First-principles data

Task: estimate the DFT (r2SCAN) result for ZnAlON in Pmc2_1, orthorhombic (at 300 K).
Answer: grain-interior phonon thermal conductivity parallel to a at 100 nm grain size 16 W/(m K), lattice thermal conductivity κ_L of an individual 100 nm crystallite along the b axis 8.0 W/(m K) and lattice thermal conductivity along the c axis within a single 100 nm grain 9.2 W/(m K)

Q: What does r2SCAN+rVV10 give for aluminum monotelluride in C2/m, monoclinic (at 300 K)?
A: The grain-interior phonon thermal conductivity parallel to a at 100 nm grain size is 1.1 W/(m K), the lattice thermal conductivity κ_L of an individual 100 nm crystallite along the b axis is 7.1 W/(m K) and the lattice thermal conductivity along the c axis within a single 100 nm grain is 1.4 W/(m K).